Computed values

NiCo2Ta, slab cut parallel to the (100) plane, about 9 Å thick, with Ir for the outermost Co; HSE06 (remark: doubtful); work function φ: 4.71 eV
chalcopyrite SnZnAs2, point defect Ca_Zn, 1 in 8; HSE06; substitution energy: -0.39 eV
rock-salt YSe (Fm-3m), (001) surface, 14.2 Å film; LDA; calculated VBM–CBM gap: 0.00 eV [experiment: bulk YSe (Fm-3m): band gap 0 eV (a metal, no gap)]
InAg5 (R3m, #160), point defect Mg_In, 1 in 4; OFR2 (remark: doubtful); density of states N(E) averaged over approximately E_F ± 0.4 eV: 0.273 states/eV per atom